First-principles data

formula	system	functional	remark	core-level Hf 4f7/2 binding-energy shift (relative to the substrate's own line) [eV]	final-state (screening) part of the Hf 4f7/2 shift (relative to the substrate's own line) [eV]
surface-fluorinated (-111)-oriented monoclinic HfO2 (fluorine areal density 18.3 nm⁻²)	surface Hf atom (bonded to 3 O and 4 F, and to Cl of the adsorbate; 1.8 Å below the adsorbate-free surface's top heavy atom) beside intact adsorbed HfCl4, areal coverage of 0.76 per square nanometer	r²SCAN ΔSCF on r²SCAN+rVV10 geometries	its lab check passed, but had no case like this; the surface is metastable, as it has a lower form; partly dissociated, with a bond stretched by over 18%; a bond of the surface opens; less sure, as electrons probably drifted into a level that the hole pulls down; less sure for a transition metal in a compound	0.96	0.11